Calculated properties

1. Ga₉NAs₈ [P31m, No. 157]: r2SCAN lattice constant a 6.780 Å, lattice constant c 9.589 Å, density 5.397 g/cm³, mean distance to the nearest neighbour 2.305 Å, shortest distance from N to its first shell of neighbours 2.052 Å, longest distance from N to its first shell of neighbours 2.055 Å
2. CuKCl₂ [I-42d, No. 122], +1.5% biaxial strain in the (001) plane: r2SCAN lattice constant a 7.223 Å, lattice constant c 7.417 Å, density 2.979 g/cm³, mean distance to the nearest neighbour 2.550 Å, shortest distance from Cl to its first shell of neighbours 2.342 Å, longest distance from Cl to its first shell of neighbours 2.342 Å
3. NiWTi₂ [P4/mmm, No. 123]: r2SCAN lattice constant a 3.115 Å, lattice constant c 6.059 Å, density 9.556 g/cm³, mean distance to the nearest neighbour 2.665 Å
4. LiZrRhSn [F-43m]: HSE06 lattice constant a 6.414 Å, density 8.050 g/cm³, mean distance to the nearest neighbour 2.777 Å, mean distance from Li to its 8 nearest neighbours 2.777 Å
5. Be2F3I [Cm]: HSE06+D3 (remark: doubtful: two programs disagree under rVV10) lattice constant a 11.65 Å, lattice constant c 4.771 Å
6. CdCu₂GeSSe₃ [Cm, No. 8]: r2SCAN lattice constant a 8.055 Å, lattice constant b 8.075 Å, lattice constant c 6.760 Å, density 5.430 g/cm³, mean distance to the nearest neighbour 2.355 Å, β of the conventional cell 126.1 °
7. Ga₂NiZr₆ [P-62m, No. 189], at 4 GPa: r2SCAN lattice constant a 7.739 Å, lattice constant c 3.346 Å, density 7.133 g/cm³, mean distance to the nearest neighbour 2.751 Å, shortest distance from Zr to its first shell of neighbours 2.581 Å, longest distance from Zr to its first shell of neighbours 3.346 Å
8. Pb₃SnS₃Se [Pmmm, No. 47]: r2SCAN lattice constant a 4.236 Å, lattice constant b 5.986 Å, lattice constant c 8.473 Å, density 7.076 g/cm³, mean distance to the nearest neighbour 2.969 Å
9. Sn₄HgCd₃S₄ [Cm, No. 8]: PBEsol lattice constant a 11.98 Å, lattice constant b 7.934 Å, lattice constant c 7.227 Å, density 6.531 g/cm³, mean distance to the nearest neighbour 2.674 Å, β of the conventional cell 122.4 °
10. Zn6S5Se [P3m1]: r2SCAN lattice constant a 3.841 Å, lattice constant c 18.86 Å, density 4.352 g/cm³, mean distance to the nearest neighbour 2.341 Å
11. AlGa₃N₂P₂ [Cm, No. 8], -0.75% uniaxial strain along [010]: r2SCAN lattice constant a 12.87 Å, lattice constant b 3.477 Å, lattice constant c 6.092 Å, density 4.465 g/cm³, mean distance to the nearest neighbour 2.058 Å, shortest distance from Ga to its first shell of neighbours 1.970 Å
12. AlLaSeS [Pm, No. 6]: HSE06 lattice constant a 4.230 Å, lattice constant b 4.098 Å, lattice constant c 5.772 Å, density 4.867 g/cm³, mean distance to the nearest neighbour 2.585 Å, mean distance from Se to its nearest neighbour 2.435 Å